First-principles data

MoS₂ (4 layers, stacked AbA BcB CaC AbA), sites lettered from the bottom, anions in capitals; optB86b-vdW (remark: not checked against measurements); difference in mean electrostatic potential at the atomic sites (layer 2 minus layer 1, counted from the bottom): -50.3 mV; difference in mean electrostatic potential at the atomic sites (layer 3 minus layer 2, counted from the bottom): -59.4 mV; difference in mean electrostatic potential at the atomic sites (layer 4 minus layer 3, counted from the bottom): -66.6 mV
5-layer stack of BN in Ab Bc Ca Ac Ca stacking, sites lettered from the bottom, anions in capitals; LDA (remark: not checked against measurements); difference in mean electrostatic potential at the atomic sites (layer 2 minus layer 1, counted from the bottom): 163.3 mV; difference in mean electrostatic potential at the atomic sites (layer 3 minus layer 2, counted from the bottom): 145.6 mV; difference in mean electrostatic potential at the atomic sites (layer 4 minus layer 3, counted from the bottom): 4.2 mV; difference in mean electrostatic potential at the atomic sites (layer 5 minus layer 4, counted from the bottom): -16.8 mV